{"formula": "(11-20)-oriented Pd2BaGe surface", "sg": "P63/mmc, #194", "case": "t_film = 6.6 Å", "xc": "PBEsol", "surface energy [J/m2]": 0.93}
{"formula": "TiZrHf2Ba4S12", "sg": "I4mm, #107", "xc": "PBEsol", "volume [Å³/atom]": 23.7}
{"formula": "(101)-oriented AlPt5 surface", "sg": "P4/mmm, #123", "case": "t_film = 10.8 Å", "xc": "PBEsol", "theoretical band gap [eV]": 0.00}
{"formula": "(10-10)-oriented PdCa2 surface", "sg": "P-62m, #189", "case": "t_film = 20.5 Å", "xc": "HSE03+SOC", "remark": "doubtful: this k-mesh is coarse for a metal", "work function [eV]": 2.58}
{"formula": "TlAuBr4", "sg": "C2/m, #12", "case": "2D form, thickness of 3 layers", "xc": "rVV10", "ionization potential [eV]": 6.78}
{"formula": "(101)-oriented PdRh4Ta5 surface", "sg": "P4/mmm, #123", "case": "t_film = 8.4 Å", "xc": "vdW-DF-C09", "work function [eV]": 3.98}
{"formula": "AlGeP", "sg": "P3m1, #156", "xc": "PET-OMAD-S+D3(BJ) (machine-learned potential)", "formation energy [eV/atom]": -0.29}
{"formula": "calcium iodide", "sg": "R-3m, #166", "case": "2D form, thickness of 4 layers", "xc": "HLE17", "electron affinity [eV]": 3.85}
{"formula": "(100)-oriented AlCu2Pt surface", "sg": "I-4m2, #119", "case": "t_film = 5.6 Å", "xc": "PBEsol", "work function [eV]": 4.74}
{"formula": "D022 niobium trialuminide", "case": "point defect Rh_{Nb}, 1 of 9 replaced", "xc": "PBEsol", "substitution energy [eV]": 0.29}
{"formula": "BaFeRhP2", "sg": "I-4m2", "case": "(100) surface, 5.8 Å film", "xc": "r2SCAN", "work function [eV]": 3.69}
{"formula": "PbSrSe2", "sg": "R-3m, #166", "xc": "SevenNet-0 (machine-learned potential)", "formation energy [eV/atom]": -1.32}
{"formula": "(111)-oriented uranium trisilicide surface", "sg": "Pm-3m, #221", "case": "t_film = 11.5 Å", "xc": "r²SCAN+rVV10", "surface energy [J/m2]": 1.75}
{"formula": "BaYZn2Ge2", "case": "(11-20) film, about 8 Å thick (on the ordered crystal's own axes)", "xc": "LDA", "work function [eV]": 3.08}
{"formula": "(100)-oriented Pt2MnZr surface", "sg": "I4/mmm, #139", "case": "t_film = 12.0 Å", "xc": "HSE06", "theoretical band gap [eV]": 0.00}
{"formula": "orthorhombic CuSrO2", "case": "point defect Nb_{Cu}, 1 of 8 replaced", "xc": "r2SCAN", "substitution energy [eV]": -3.82}